{"compound": "Ge5SiC", "space_group": "Imm2", "method": "HSE06 hybrid DFT", "mean density of states in a window of roughly ±0.4 eV centred on E_F [states/eV per atom]": 0.056}
{"compound": "LaAuInGa2(100) surface", "space_group": "Imm2, No. 44", "system": "thickness t = 8.7 Å", "method": "N12", "specific surface energy [J/m2]": 0.96}